Simulation summary

AmCl$_3$ (space group P6$_3$/m, no. 176), Vac$_\text{Cl}^{0}$, 24-atom cell, Cl-rich by DFT (r2SCAN) (remark: doubtful: it includes the strain energy of another functional's geometry) => ΔE$_f$ 0.81 eV
As$_2$Ga$_7$N$_2$P$_3$ (space group P1, no. 1), N$_\text{i}^{0}$, 28-atom cell by DFT-PBEsol (remark: doubtful: the moment doesn't fit the electron count, so bands are partly filled on this k-mesh) => total magnetization of the cell 0.592 μ_B, maximum site-projected spin moment 0.072 μ_B
AlCo$_2$Zr (space group Pm$\bar{3}$m, no. 221) by hybrid DFT (HSE06) (remark: doubtful) => heat of formation -0.47 eV atom⁻¹
MnP-type IrSi (space group Pnma), (110) surface, 5.6 Å film by SOGGA => DOS within ~0.2 eV of E$_F$ 0.599 states/eV per atom
MgZn2Se2Te (space group Imm2), (100) surface, 6.2 Å film by r2SCAN+SOC (remark: doubtful: it includes the strain energy of another functional's geometry) => surface formation energy 0.39 J/m^2
Sc4Ga3Ge (space group Pmm2), Sn substituting for Ga (site 1 of 3), 1 in 12 by rev-vdW-DF2 (remark: doubtful: it includes the strain energy of another functional's geometry) => energy of substitution 0.17 eV
Nb2Pd (space group Fmmm), W substituting for Nb, 1 in 18 by DFT (LDA) (remark: doubtful: it includes the strain energy of another functional's geometry) => energy of substitution 0.31 eV
Sr2AsI (space group R-3m), (11-20) surface, 9.1 Å film by HISS => ionization energy 3.96 eV
As$_4$Cu$_2$Mg$_2$Sr$_3$ (space group P$\bar{3}$m1, no. 164), In$_\text{Mg}$, 25% In by hybrid DFT (HSE06) => calculated electronic gap between occupied and empty levels 0.000 eV
delta1-MoN, Sc$_\text{Mo}$, 25% Sc by DFT-PBEsol => DOS within ~0.4 eV of E$_F$ 0.284 states/eV per atom
As$_2$Ta(100) (space group I4/mmm, no. 139), 10.2 Å film by DFT (r2SCAN) => DOS within ~0.2 eV of E$_F$ 0.684 states/eV per atom
zinc-blende OZn, Pd$_\text{Zn}$, 1 in 16 by hybrid DFT (HSE06) (remark: doubtful: it includes the strain energy of another functional's geometry) => energy of substitution 4.39 eV